An ordered monolayer of the phosphonic acid C6H6F9O3P (R-PO(OH)2 → RPO3H* + H*, R = 1H,1H,2H,2H-perfluorohexyl, H* on a surface anion) on bare Cu2O(111) (1.61 molecules per nm², 1 per cell) was studied in rev-vdW-DF2 (remark: this kind of calculation missed its lab check; such tilts were far too large; a non-stoichiometric surface may be more stable; protons moved, so the layer isn't quite the equation's product; includes a rearrangement of the surface), where its polar angle of the tail axis measured from the substrate normal equals 91 deg.
An ordered monolayer of the phosphonic acid C6H6F9O3P (R-PO(OH)2 → RPO3H* + ½ H2, R = 1H,1H,2H,2H-perfluorohexyl) on unmodified molybdenum (110) (2.38 molecules per nm², 1 per cell) was studied in rev-vdW-DF2 (remark: this kind of calculation missed its lab check; such tilts were far too large), where its polar angle of the tail axis measured from the substrate normal equals 65 deg.